1. Cr6O11 (space group #2): r2SCAN+U number of electrons in occupied 3d states per Cr atom 4.0, Cr 3d-band center vs. EF (occupied states) -3.34 eV, number of electrons in occupied 2p states per O atom 4.9, O 2p-band center vs. EF (occupied states) -4.12 eV
2. BiScWO6 (space group #163): DFT-r2SCAN number of electrons in occupied 5d states per W atom 3.0, band center ε_5d − E_VBM of occupied W states -5.33 eV, number of electrons in occupied 2p states per O atom 4.9, band center ε_2p − E_VBM of occupied O states -3.40 eV
3. Y2PdPt (space group #31): DFT-r2SCAN number of electrons in occupied 4d states per Y atom 1.9, Y 4d-band center vs. EF (occupied states) -2.50 eV, number of electrons in occupied 4d states per Pd atom 9.3, Pd 4d-band center vs. EF (occupied states) -3.37 eV, number of electrons in occupied 5d states per Pt atom 9.0, Pt 5d-band center vs. EF (occupied states) -3.51 eV
4. chiolite-type Na5Fe3F14 (space group #128): r2SCAN+U number of electrons in occupied 3d states per Fe atom 5.5, band center ε_3d − E_VBM of occupied Fe states -5.23 eV, number of electrons in occupied 2p states per F atom 5.7, band center ε_2p − E_VBM of occupied F states -2.30 eV
5. PdAuGa2 (space group C2/m): DFT-r2SCAN number of electrons in occupied 4d states per Pd atom 9.3, Pd 4d-band center vs. EF (occupied states) -3.70 eV, number of electrons in occupied 5d states per Au atom 9.5, Au 5d-band center vs. EF (occupied states) -5.34 eV, number of electrons in occupied 4s states per Ga atom 1.3, Ga 4s-band center vs. EF (occupied states) -6.40 eV
6. Fe2CrTi3(PO4)6 (space group #1): r2SCAN+U number of electrons in occupied 3d states per Fe atom 6.1, band center ε_3d − E_VBM of occupied Fe states -4.80 eV, number of electrons in occupied 3d states per Cr atom 4.0, band center ε_3d − E_VBM of occupied Cr states -4.11 eV, number of electrons in occupied 3d states per Ti atom 1.9, band center ε_3d − E_VBM of occupied Ti states -5.76 eV
7. BiMg2ZrO6 (space group #146): DFT-r2SCAN number of electrons in occupied 6s states per Bi atom 1.5, band center ε_6s − E_VBM of occupied Bi states -8.73 eV, number of electrons in occupied 6p states per Bi atom 1.2, band center ε_6p − E_VBM of occupied Bi states -4.74 eV, number of electrons in occupied 4d states per Zr atom 1.8, band center ε_4d − E_VBM of occupied Zr states -4.01 eV
8. Ni5PtZn2 (space group #65): DFT-r2SCAN number of electrons in occupied 3d states per Ni atom 8.9, Ni 3d-band center vs. EF (occupied states) -1.80 eV, number of electrons in occupied 5d states per Pt atom 9.2, Pt 5d-band center vs. EF (occupied states) -3.74 eV, number of electrons in occupied 3d states per Zn atom 10, Zn 3d-band center vs. EF (occupied states) -7.27 eV
9. Cs2RbAu3Sb2 (space group #166): r2SCAN+rVV10 number of electrons in occupied 5p states per Cs atom 6.0, band center ε_5p − E_VBM of occupied Cs states -9.09 eV, number of electrons in occupied 4p states per Rb atom 6.0, band center ε_4p − E_VBM of occupied Rb states -12.35 eV, number of electrons in occupied 5d states per Au atom 9.8, band center ε_5d − E_VBM of occupied Au states -3.39 eV
10. AgCuIn2Se4 (space group #121): r2SCAN+rVV10 number of electrons in occupied 5p states per In atom 1.5, number of electrons in occupied 4p states per Se atom 4.7, Se 4p-band center vs. EF (occupied states) -3.42 eV
11. Pr4O4(AsO4)Br (space group #84): DFT-r2SCAN number of electrons in occupied 5d states per Pr atom 1.2, band center ε_5d − E_VBM of occupied Pr states -1.79 eV, number of electrons in occupied 4s states per As atom 0.5, band center ε_4s − E_VBM of occupied As states -8.18 eV, number of electrons in occupied 4p states per As atom 1.2, band center ε_4p − E_VBM of occupied As states -4.79 eV
12. Ti6VSb (space group #38): DFT-r2SCAN number of electrons in occupied 5p states per Sb atom 3.8, Sb 5p-band center vs. EF (occupied states) -4.18 eV
13. In(NH3)3Cl3 (space group #2): r2SCAN+rVV10 number of electrons in occupied 5s states per In atom 0.7, band center ε_5s − E_VBM of occupied In states -5.45 eV, number of electrons in occupied 5p states per In atom 0.9, band center ε_5p − E_VBM of occupied In states -2.43 eV, number of electrons in occupied 2p states per N atom 4.3, band center ε_2p − E_VBM of occupied N states -4.89 eV
14. NiPdAuZn (space group #216): DFT-r2SCAN number of electrons in occupied 3d states per Zn atom 10, Zn 3d-band center vs. EF (occupied states) -7.50 eV
15. Li4Ba3As4 (space group Immm): DFT-r2SCAN number of electrons in occupied 5p states per Ba atom 6.0, band center ε_5p − E_VBM of occupied Ba states -13.34 eV, number of electrons in occupied 4s states per As atom 1.7, band center ε_4s − E_VBM of occupied As states -9.64 eV, number of electrons in occupied 4p states per As atom 4.7, band center ε_4p − E_VBM of occupied As states -1.68 eV
16. Na3Cm2(BO3)3 (space group #38): DFT-r2SCAN Cm 6d electron count per atom (filled states) 1.1, center of gravity of occupied Cm 6d states relative to the valence band edge Ev -3.77 eV, Cm 5f electron count per atom (filled states) 7.1, center of gravity of occupied Cm 5f states relative to the valence band edge Ev -0.96 eV, number of electrons in occupied 2p states per B atom 1.1, band center ε_2p − E_VBM of occupied B states -4.93 eV